When Rb<sub>2</sub>KAu<sub>3</sub>Bi<sub>2</sub> (R-3m, rhombohedral) (pressurized to 2 GPa) is calculated with PBEsol (remark: without LO-TO splitting), the top zone-centre optical mode is 166 cm⁻¹.